Calculated properties

With hybrid DFT (HSE06), we obtain for a (010) slab of CsTlF2 (C2/m) (film 8.3 angstroms in thickness) an EA of 1.01 eV. Calculations on a (001) slab of SrSnF6 (Fm-3m) (film 8.7 angstroms in thickness) with DFT (r2SCAN) yield a calculated Eg of 6.34 eV. Calculations on the neutral point defect V_Y (site 1 of 3) in Y6ScAlN8 (R-3m) (48-atom supercell, referenced to the pure elements) with MACE-MPA-0 (machine-learned potential) yield an E_form of 6.88 eV. With PET-OMAD-S (machine-learned potential), we obtain for MoSi7C8 (P3m1) a ΔEf of -0.13 eV atom⁻¹. Calculations on Mg6VZnO8 (P4/mmm) with TASK yield a max. atomic spin moment ms of 2.715 Bohr magnetons. Calculations on Ba2Pt3PdGa4 (C222) with DFT (r2SCAN) yield a mean density of states in a window of roughly ±0.4 eV centred on EF of 0.505 states/eV per atom. Calculations on the point defect Ca_Pt in fct CoPt (1 of 16 replaced) with hybrid DFT (HSE06) yield a ΔE_sub of 1.30 eV. Calculations on the point defect S_Se in B3 magnesium selenide (1 of 27 replaced) with r2SCAN+D4 yield a calculated largest eigenvalue gap in the neighborhood of the Fermi level of 3.389 eV and a calculated E_LUMO − E_HOMO of 3.389 eV. Experimentally, undoped MgSe (zincblende, F-43m) has a band gap of 4.0 eV.